{"formula": "hydroxylated (001) surface of monoclinic HfO2 with 7.6 bridging OH groups per nm²", "case": "N atom (in C8H25N4Sn; bonded to 2 C and Sn) of reacted Sn(NMe2)4 (turned into C8H25N4Sn (with H from the slab, on Hf and O)), 0.95 nm⁻² coverage", "xc": "r2SCAN ΔSCF on r2SCAN+rVV10 geometries", "remark": "its lab check passed, but had no case like this; other products may be lower", "binding energy E_b of the nitrogen 1s level with respect to the vacuum level of the surface without adsorbates (calibrated to one measured line) [eV]": 403.02}
{"formula": "bare (0001) β-Si3N4", "case": "N atom (in C10H29N5Ta; bonded to 2 C and Ta, and to Si of the surface; N-C 1.48 to 1.49 Å, N-Ta 2.58 Å, N-surface Si 1.80 Å) of reacted Ta(NMe2)5 (split into C8H23N4Ta (on N and Si), H (on N) and C2H6N (on Si)), 0.67 nm⁻² coverage", "xc": "r2SCAN ΔSCF on r2SCAN+rVV10 geometries", "remark": "its lab check passed, but had no case like this; the surface is metastable, as it has a lower form; other products may be lower", "binding energy E_b of the nitrogen 1s level with respect to the vacuum level of the surface without adsorbates (calibrated to one measured line) [eV]": 404.87, "N 1s binding energy shift relative to the substrate peak [eV]": 2.24, "initial-state contribution to the N 1s core-level shift relative to the substrate peak [eV]": 2.11, "final-state (screening) contribution to the N 1s binding energy shift from the substrate line [eV]": 0.13}
{"formula": "bare Pd(111) surface", "case": "N atom (in C6H18N3Si; bonded to 2 C and Si) of reacted SiH(NMe2)3 (split into C6H18N3Si (on Pd) and H (on Pd)), 0.95 nm⁻² coverage", "xc": "RPBE ΔSCF on r2SCAN+rVV10 geometries", "remark": "its lab check passed, but had no case like this; other products may be lower", "binding energy of the N 1s photoemission line (zero at the Fermi level, calibrated using one measured line) [eV]": 398.27}
{"formula": "Ru(0001) slab with H adatoms in threefold fcc sites at full monolayer coverage", "case": "N atom (bonded to 2 C and Al, and to Ru of the surface; one of 2 alike) of intact adsorbed Al(NMe2)3, 0.99 nm⁻² coverage", "xc": "PBEsol ΔSCF on r2SCAN+rVV10 geometries", "remark": "its lab check passed, but had no case like this; a bond of the surface opens", "binding energy of the N 1s photoemission line (zero at the Fermi level, calibrated using one measured line) [eV]": 397.97}
{"formula": "bare Cu(110) surface", "case": "N atom (in H3N2; bonded to 2 H and N, and to Cu of the surface) of the adsorbed product of the step N2H4 → NHNH2* + H* (N2H4 dissociates at a bond to H), 0.93 nm⁻² coverage", "xc": "r2SCAN ΔSCF on r2SCAN+rVV10 geometries", "remark": "the product may have lower forms", "binding energy of the N 1s photoemission line (zero at the Fermi level, calibrated using one measured line) [eV]": 400.31}
{"formula": "GaN(10-10), with one NH2 on each top Ga and one H on each top N", "case": "N atom (in C6H18HfN3; bonded to 2 C and Hf; one of 3 alike) of the adsorbed product of the step N-H* + Hf(NMe2)4 → N-Hf(NMe2)3* + HNMe2, coverage 1.01 per nm²", "xc": "r2SCAN ΔSCF on r2SCAN+rVV10 geometries", "remark": "its lab check passed, but had no case like this; the product may have lower forms", "binding energy E_b of the nitrogen 1s level with respect to the vacuum level of the surface without adsorbates (calibrated to one measured line) [eV]": 401.42, "N 1s binding energy shift relative to the substrate peak [eV]": 0.35, "initial-state contribution to the N 1s core-level shift relative to the substrate peak [eV]": -0.79, "final-state (screening) contribution to the N 1s binding energy shift from the substrate line [eV]": 1.14}
{"formula": "α-cristobalite SiO2(101) with 4.9 Q³ silanols/nm²", "case": "N atom (in C7H17HfN2O2; bonded to 2 C and Hf; one of 2 alike) of the adsorbed product of the step O-Hf(NEtMe)3* + HCOOH → O-Hf(NEtMe)2(O2CH)* + HNEtMe (earlier: Hf(NEtMe)4 binds at O-H and loses NEtMe as HNEtMe), 0.61 nm⁻² coverage", "xc": "r2SCAN ΔSCF on r2SCAN+rVV10 geometries", "remark": "its lab check passed, but had no case like this; the product may have lower forms", "binding energy E_b of the nitrogen 1s level with respect to the vacuum level of the surface without adsorbates (calibrated to one measured line) [eV]": 403.29}
{"formula": "bare AlN(10-10) surface", "case": "N atom (in C2H6N; bonded to 2 C, and to Al of the surface) of reacted W(NtBu)2(NMe2)2 (split into C10H24N3W (on Al and N) and C2H6N (on Al)), 0.59 nm⁻² coverage", "xc": "HSE06 ΔSCF on r2SCAN+rVV10 geometries", "remark": "its lab check passed, but had no case like this; other products may be lower", "binding energy E_b of the nitrogen 1s level with respect to the vacuum level of the surface without adsorbates (calibrated to one measured line) [eV]": 402.39, "N 1s binding energy shift relative to the substrate peak [eV]": 1.27}